Calculated properties

compound  space group  system  functional  remark  result
TiNiCuZn  F-43m  Fe substituting for Cu, 1 in 8  r²SCAN+rVV10  -  mean density of states in a window of roughly ±0.4 eV centred on E_F 0.621 states/eV per atom
RhSn4  Ccce  -  PET-OMAD-S (machine-learned potential)  -  lowest optical-branch frequency at the BZ center (negative for an imaginary mode) 50.60 cm⁻¹
Mg5Pt3  I4/mcm, No. 140  (100) surface, d_slab = 10.2 Å  PBEsol  -  E_vac − E_F 3.84 eV
Fe5Co4Ni  P4/m, No. 83  -  EAM (force field)  -  G_VRH 62.78 GPa; Young's modulus (Voigt–Reuss–Hill average) 168.3 GPa; second-order elastic constant C11 269.6 GPa; second-order elastic constant C12 95.54 GPa; second-order elastic constant C13 161.1 GPa; second-order elastic constant C33 203.6 GPa
CaYRhGa  Amm2, No. 38  (010) surface, d_slab = 8.1 Å  PBEsol  -  E_vac − E_F 3.07 eV
SrRuZnP  P4/nmm  (101) surface, 11.1 Å film  HSE06  -  mean density of states in a window of roughly ±0.2 eV centred on E_F 0.331 states/eV per atom
Sr2N2Cl  C2/c, No. 15  (010) surface, d_slab = 4.1 Å  HSE06  -  valence band maximum below the vacuum level 1.79 eV
Ru2Co3Cu5  P-6m2, No. 187  -  OFR2  doubtful: it includes the strain energy of another functional's geometry  formation enthalpy 0.12 eV atom⁻¹
SnGeBi4Se8  Cm, No. 8  ultrathin sheet, 1 monolayer  vdW-DF2  doubtful  E_vac − E_F 6.18 eV
orthorhombic CaZrO3  Pnma, No. 62  tantalum substitutional on calcium (Ta_Ca), 1 in every 8 substituted  r2SCAN  -  ΔE_sub 5.92 eV
V2GaC MAX phase  -  gold substitutional on vanadium (Au_V), 1 in every 16 substituted  rev-vdW-DF2  -  mean density of states in a window of roughly ±0.4 eV centred on E_F 0.625 states/eV per atom
La4Se3S  Pm-3m, No. 221  -  r²SCAN+D3(BJ)-ATM  -  mean density of states in a window of roughly ±0.4 eV centred on E_F 0.530 states/eV per atom; ΔE_mix vs. Fm-3m LaS and Fm-3m LaSe 14.26 meV atom⁻¹
Sc2GeTe4  C2/m, No. 12  aluminum substitutional on germanium (Al_Ge), 1 in every 5 substituted  AM05  -  calculated largest spacing between adjacent energy levels near the Fermi level 0.491 eV; calculated ε(lowest unoccupied) − ε(highest occupied) 0.000 eV
RhSi3As2  P1  Pt substituting for Rh (site 2 of 2), 1 in 6  HSE06  -  ΔE_sub 0.60 eV
ZrIrGa2  Cmcm, No. 63  (110) surface, d_slab = 7.7 Å  HSE06  doubtful: it includes the strain energy of another functional's geometry  surface energy per unit area 2.15 J m-2
layered LiNbO2  -  -  r²SCAN+D3(BJ)-ATM  -  calculated largest spacing between adjacent energy levels near the Fermi level 1.853 eV; calculated ε(lowest unoccupied) − ε(highest occupied) 1.853 eV